Calculated properties

With r2SCAN, we obtain for Sr2InHfO6 (P21/c, No. 14) a net magnetic moment of 0.10 μB per atom.
With r2SCAN, we obtain for YAlSi (P-6m2) a unscreened plasma energy of free electrons of 2.16 eV, a least unscreened plasma energy over polarisations of 2.09 eV, a lowest plasmon of 15.29 eV, a sunlight absorbed by an opaque piece of 43 %, a daylight through a 10 nm film of 20 % and a width of hyperbolic range of 0.00 eV.
With r2SCAN, we obtain for BaMg8Zn4 (I4/mmm, No. 139) a mean Bader charge (Ba) of 0.91 e and a mean Bader charge (Zn) of -2.18 e.
With r2SCAN, we obtain for Sc6PdAg5 (Cmmm, No. 65) an interband ε2 (3 eV) of 7.8 and an interband ε2 (5 eV) of 6.9.